Computed values

When HgAl<sub>2</sub>Sb<sub>2</sub>Te [#44] is calculated with HSE06 with spin-orbit coupling, the Rashba character of the spin texture around the conduction band minimum in HSE06 is 97 % and the Rashba-like share of the spin pattern at the top of the valence band (HSE06 hybrid functional) is 65 %.
When the thallium bismuth oxide TlBiO<sub>2</sub> [#99] is calculated with HSE06 with spin-orbit coupling, the Rashba character of the spin texture around the conduction band minimum in HSE06 is 0.00 %.
When Ba<sub>3</sub>BiC<sub>3</sub>H<sub>3</sub>TeIF<sub>6</sub> [#143] is calculated with HSE06 with spin-orbit coupling, the Rashba character of the spin texture around the conduction band minimum in HSE06 is 100 %, the proportion of conduction band edge spin polarization along one axis, HSE06 hybrid functional is 50 %, the overall single-axis fraction of the CBM spin texture (HSE06) is 50 %, the valence-band-edge valley splitting calculated with HSE06 is 0.000 meV and the HSE06+SOC band gap indirectness (E<sub>dir</sub> − E<sub>g</sub>) is 0.03 eV.